| compound | space group | case | theory | result |
|---|---|---|---|---|
| Ti4MnCu3 intermetallic | P4/mmm, No. 123 | - | DFT (PBEsol) | net spin moment 0.15 μB/atom |
| Al4NAs3 | Amm2, No. 38 | under 2 GPa pressure | PET-MAD-S 1.6 (machine-learned potential) | atomic volume 18.8 A^3/atom |
| Cu2ZnSnS3Se | Cc | - | DFT (r2SCAN) | DOS near E_F (about ±0.4 eV) 0.283 states/eV per atom |
| Al2Ti2O7 (aluminum titanium oxide) | C2/c, No. 15 | ε_[001] = +1.5%, uniaxial | DFT (r2SCAN) | electron effective mass 2.67 m_0 |
| NiCu2Sn4 intermetallic | R-3m, No. 166 | (0001)-plane biaxial strain: -4.5%, cell clamped out of plane | DFT (r2SCAN) | average nearest-neighbor distance ⟨d_NN⟩ 2.524 angstrom; shortest Ni–neighbor distance in the first coordination shell 2.469 angstrom; largest Ni–ligand distance in the first coordination shell 2.572 angstrom |
| C4H5NO4S | P-1, No. 2 | - | BEEF-vdW | computed minimum direct energy gap 3.608 eV |
| Si24H56BiI9N4 | P-1, No. 2 | - | DFT (PBEsol) | ΔH_f -0.12 eV/atom |
| InScB2N4 | P3m1, No. 156 | fixed InAlB2N4 cell | GW (G₀W₀@r2SCAN) | computed bandgap energy 2.63 eV |